Calculated properties

Calculations on tetragonal LaOF with r2SCAN with spin–orbit coupling yield a spin-splitting energy ΔE (VB) of 0.00 meV, a valence-band spin-splitting coefficient α of 0.00 eV Å, a conduction-band spin splitting of 0.00 meV and a conduction-band spin-splitting coefficient α of 0.00 eV Å.
With r2SCAN with spin–orbit coupling, we obtain for In2PoS2 (I41md) a spin-splitting energy ΔE (VB) of 4 meV, a valence-band spin-splitting coefficient α of 0.20 eV Å, a conduction-band spin splitting of 230 meV and a conduction-band spin-splitting coefficient α of 2.0 eV Å.
Calculations on PbBiO(PO4) (#2) with r2SCAN with spin–orbit coupling yield a spin-splitting energy ΔE (VB) of 0.00 meV, a valence-band spin-splitting coefficient α of 0.00 eV Å, a conduction-band spin splitting of 0.00 meV and a conduction-band spin-splitting coefficient α of 0.00 eV Å.
Calculations on KLi3TiO4 (#2) with r2SCAN with spin–orbit coupling yield a spin-splitting energy ΔE (VB) of 0.00 meV, a valence-band spin-splitting coefficient α of 0.00 eV Å, a conduction-band spin splitting of 0.00 meV and a conduction-band spin-splitting coefficient α of 0.00 eV Å.
Calculations on C15H15Cl2N3O4 (#2) with r2SCAN with spin–orbit coupling yield a spin-splitting energy ΔE (VB) of 0.00 meV, a valence-band spin-splitting coefficient α of 0.00 eV Å, a conduction-band spin splitting of 0.00 meV and a conduction-band spin-splitting coefficient α of 0.00 eV Å.
Calculations on K2Hf(PO4)2 (#147) with r2SCAN with spin–orbit coupling yield a spin-splitting energy ΔE (VB) of 0.00 meV, a valence-band spin-splitting coefficient α of 0.00 eV Å, a conduction-band spin splitting of 0.00 meV and a conduction-band spin-splitting coefficient α of 0.00 eV Å.
With r2SCAN with spin–orbit coupling, we obtain for α-ZrNCl (#59) a spin-splitting energy ΔE (VB) of 0.00 meV, a valence-band spin-splitting coefficient α of 0.00 eV Å, a conduction-band spin splitting of 0.00 meV and a conduction-band spin-splitting coefficient α of 0.00 eV Å.
With r2SCAN with spin–orbit coupling, we obtain for ordered BaZr0.5Ti0.5S3 (#166) a spin-splitting energy ΔE (VB) of 0.00 meV, a valence-band spin-splitting coefficient α of 0.00 eV Å, a conduction-band spin splitting of 0.00 meV and a conduction-band spin-splitting coefficient α of 0.00 eV Å.